First-principles data

Crystal; Space group; System; Theory; e²Qq/h of ¹¹⁵In [MHz]; Spin-up minus spin-down electron count in the atom's Voronoi cell [electrons]
bixbyite In2O3; Ia-3; Al on In's site next to Al on In's site, charge +1, spin 1/2, on the In site with 6 O at a mean 2.18 Å and the In site with 6 O at a mean 2.19 Å, about C1 symmetry, nucleus: In with 6 O at 2.17 to 2.22 Å, 3.88 Å from the atom with the most spin; DD-PBE0 on HSE06 geometries; 176; 0.001